Simulation summary

Calculations on the (100) surface of KH2MnPO5 in Pmn21 (11.3 Å film) with r²SCAN (remark: not the ground state) yield a max. atomic spin moment m$_{s}$ of 4.562 μB.

With HSE06, we obtain for CoLaO$_{6}$Po(11$\bar{2}$0) in No. 149 (5.2 Å thick) a magnetic moment of 0.2 μ_B/atom.

With optB88-vdW, we obtain for Pb substituting for Ge (4-fold site) in YPt2Ge2 in Cmme (1 in 12) (remark: doubtful: it includes the strain energy of another functional's geometry) a substitution energy E$_{sub}$ of 1.3 eV.

Calculations on a neutral vacancy on the iron sublattice (site 1 of 6) in Fe$_{14}$MnZn in No. 65 (32-atom simulation cell) with GGA-PBEsol yield a DOS within ~0.4 eV of E$_{F}$ of 1.067 states/eV per atom, a spin polarization near the Fermi level of 22.20 %, a net μ$_{spin}$ per cell of 60.06 μB and a max. atomic spin moment m$_{s}$ of 2.372 μB.

Calculations on a neutral Te vacancy (site 1 of 4) in SnGe6Se3Te4 in Cm (42-atom cell) with r2SCAN+rVV10 yield a calculated highest occupied to lowest unoccupied eigenvalue gap of 0.091 eV.

Calculations on Rh$_{5}$Ru$_{4}$ in No. 139 with r2SCAN+rVV10 yield a DOS within ~0.2 eV of E$_{F}$ of 0.907 states/eV per atom.

Calculations on a magnesium substitutional on indium in Ca$_{2}$Ga$_{3}$InZn$_{4}$ in No. 115 (1 in every 4 substituted) with GGA-PBEsol yield a DOS within ~0.4 eV of E$_{F}$ of 0.353 states/eV per atom.

Calculations on CdCl$_{6}$IrRb in No. 149 with LDA yield an average electron effective mass of 3.32 m_e.

Calculations on Li2BaCaP2 in P-3m1 with PET-MAD-S 1.6+D3(BJ) (machine-learned potential) yield a volume per atom of 22 Å^3/atom.

Calculations on UAu2Al in Pnma with HISS (remark: not the ground state) yield a DOS within ~0.4 eV of E$_{F}$ of 0.340 states/eV per atom, a spin polarization near the Fermi level of 19.04 % and a max. atomic spin moment m$_{s}$ of 1.999 μB.

Calculations on Pd$_{4}$Te(110) in No. 114 (15.2 Å thick) with r2SCAN+SOC yield an E$_{vac}$ − E$_{F}$ of 4.7 eV.

Calculations on the (100) surface of BaAuAl2Ge in I4mm (8.9 Å film) with r²SCAN yield an E$_{vac}$ − E$_{F}$ of 3.5 eV.